Computed values

1. Cd5S2Se2Te (Imm2, #44): r2SCAN+rVV10 calculated minimum direct band gap 0.909 eV
2. BaZnTiSe4 (P4/nbm, #125): PBEsol lowest optical phonon frequency at Γ (imaginary shown as negative) 21.10 cm^-1, ⟨ε∞⟩ 6.309, long-wavelength index of refraction (isotropic average) 2.512, refractive index difference ne − no 0.104
3. WMoRu3Ag3 (Amm2): PBEsol DOS near EF (about ±0.2 eV) 0.624 states/eV per atom, arithmetic mean of the Voigt and Reuss shear moduli 91.43 GPa, isotropic Young's modulus in the Voigt–Reuss–Hill (VRH) scheme 238.6 GPa, Poisson's ratio (Hill) 0.305, vL (polycrystal) 5.096 km/s, aggregate shear-wave velocity VS 2.699 km/s
4. NbPd5Zn (P4/mmm, #123): HSE06 ΔHf -0.5 eV per atom